First-principles data

Formula; Space group; Case; Method; Result; expt.
PdPt3S4; P42/m; temperature: 300; r2SCAN meta-GGA; "c-axis phonon thermal conductivity κph at room temperature (Boltzmann transport equation, r²SCAN meta-GGA) 27.96 W/(m·K); increase in κL from natural abundance to isotopically pure at room temperature in r2SCAN 10.4 %"; -
ScGeAsO6; P312; temperature: 300; r2SCAN meta-GGA; "c-axis phonon thermal conductivity κph at room temperature (Boltzmann transport equation, r²SCAN meta-GGA) 12.74 W/(m·K); increase in κL from natural abundance to isotopically pure at room temperature in r2SCAN 1.3 %"; -
LaAl3O6; C2/m; temperature: 300; r2SCAN meta-GGA; c-axis phonon thermal conductivity κph at room temperature (Boltzmann transport equation, r²SCAN meta-GGA) 12.26 W/(m·K); -
HgCd2S3; I-4m2; temperature: 300; r2SCAN+rVV10; c-axis phonon thermal conductivity κph at room temperature (Boltzmann transport equation, r²SCAN meta-GGA) 0.65 W/(m·K); -
PbAs2O6; P-31m; temperature: 300; r2SCAN meta-GGA; c-axis phonon thermal conductivity κph at room temperature (Boltzmann transport equation, r²SCAN meta-GGA) 3.66 W/(m·K); -
WO2; P63/mmc; temperature: 300; r2SCAN+rVV10; "c-axis phonon thermal conductivity κph at room temperature (Boltzmann transport equation, r²SCAN meta-GGA) 2.68 W/(m·K); gain in phonon thermal conductivity at room temperature on removing isotope scattering (r2SCAN with a dispersion correction) 7.3 %"; -
NaSrScBr6; P-31c; temperature: 300; r2SCAN meta-GGA; c-axis phonon thermal conductivity κph at room temperature (Boltzmann transport equation, r²SCAN meta-GGA) 0.68 W/(m·K); -
ZnGa2GeN4; Pmn21; temperature: 300; r2SCAN meta-GGA; "c-axis phonon thermal conductivity κph at room temperature (Boltzmann transport equation, r²SCAN meta-GGA) 93.61 W/(m·K); increase in κL from natural abundance to isotopically pure at room temperature in r2SCAN 9.2 %"; -
Al4B6O15; R3; temperature: 300; r2SCAN meta-GGA; "c-axis phonon thermal conductivity κph at room temperature (Boltzmann transport equation, r²SCAN meta-GGA) 23.01 W/(m·K); κ_lat/α_linear (r2SCAN, 300 K) 3.64 MW/m"; -
gahnite (ZnAl2O4); -; temperature: 300; r2SCAN meta-GGA; c-axis phonon thermal conductivity κph at room temperature (Boltzmann transport equation, r²SCAN meta-GGA) 29.19 W/(m·K); thermal conductivity 27.3 W/(m K) (ceramic, 97.0% dense, xenon flash)
LiAlSi3As4; Pmc21; temperature: 300; r2SCAN+rVV10; c-axis phonon thermal conductivity κph at room temperature (Boltzmann transport equation, r²SCAN meta-GGA) 1.02 W/(m·K); -
La2ScAlO6; P21/c; temperature: 300; r2SCAN meta-GGA; c-axis phonon thermal conductivity κph at room temperature (Boltzmann transport equation, r²SCAN meta-GGA) 4.02 W/(m·K); -
GaRh3O6; R3; temperature: 300; r2SCAN meta-GGA; c-axis phonon thermal conductivity κph at room temperature (Boltzmann transport equation, r²SCAN meta-GGA) 29.47 W/(m·K); -
AgCu2Sc3Se6; P31m; temperature: 300; r2SCAN meta-GGA; c-axis phonon thermal conductivity κph at room temperature (Boltzmann transport equation, r²SCAN meta-GGA) 0.72 W/(m·K); -
Cs3Sc(BO3)2; P21; temperature: 300; r2SCAN meta-GGA; c-axis phonon thermal conductivity κph at room temperature (Boltzmann transport equation, r²SCAN meta-GGA) 0.38 W/(m·K); -
spinel MgRh2O4; Fd-3m; temperature: 300; r2SCAN meta-GGA; c-axis phonon thermal conductivity κph at room temperature (Boltzmann transport equation, r²SCAN meta-GGA) 55.92 W/(m·K); -